Simulation summary

r2SCAN gives the Σ43 (761)[-111] symmetric tilt grain boundary in bcc Nb a minimum Nb-Nb distance of 2.58 Å.